Calculated properties

GGA-PBE predicts that CdZn7Te8 (space group R3m) (+1% biaxial strain in the (0001) plane) has a hole effective mass (harmonic mean over directions) of 0.264 m_0, a total energy per atom referenced to zero strain of 1.463 meV atom⁻¹ and a mean in-plane stress σ∥ (positive = tensile) of 0.837 GPa.